Within hybrid DFT (HSE06), Al on Hf's site next to N on O's site in HfZrO4 [Pc] (polar orthorhombic phase, Hf and Zr in alternate (001) planes, charge +3, spin 1/2, on the O site with 2 Hf and 1 Zr at a mean 2.11 Å, about C1 symmetry, nucleus: Zr with 7 O at 2.05 to 2.32 Å, 3.11 Å from the atom with the most spin) (remark: the isotropic part is numerically unsure by about 3 MHz; the isotropic part lacks core polarization) is found to have a zirconium-91 principal hyperfine coupling (smallest in magnitude) of -10.5 MHz, an intermediate-magnitude principal value of the ⁹¹Zr hyperfine tensor of -10.7 MHz and a largest-magnitude principal value of the ⁹¹Zr hyperfine tensor of -20.0 MHz. The Cl–La complex (Cl$_\text{O}$–La$_\text{Zr}$) in monoclinic ZrO$_2$ [P2$_1$/c, monoclinic] (charge -1, spin 1/2, on the O site with 3 Zr at a mean 2.09 Å, about C1 symmetry, nucleus: Zr with 7 O at 2.06 to 2.30 Å, 3.09 Å from the atom with the most spin) was studied in hybrid DFT (HSE06) (remark: hardly checked against measurements for such a metal; much of the isotropic part may be the PAW potential's error; the isotropic part is numerically unsure by about 3 MHz; the orbital term is left out, and may be large; the isotropic part lacks core polarization), where its zirconium-91 principal hyperfine coupling (smallest in magnitude) equals 16.0 MHz, its intermediate-magnitude principal value of the ⁹¹Zr hyperfine tensor equals 33.0 MHz and its largest-magnitude principal value of the ⁹¹Zr hyperfine tensor equals 41.1 MHz.